Simulation summary

We ran r2SCAN on Mn impurity at the (10-13) symmetric tilt boundary with [1-210] tilt axis in hexagonal close-packed Ru (replacing ruthenium 2.3 Å from the grain-boundary plane, one solute atom for every 0.67 nm²) (remark: this method missed its lab check) and found that its impurity segregation energy with respect to the substitutional position in bulk Ru (negative = attractive) is -0.08 eV.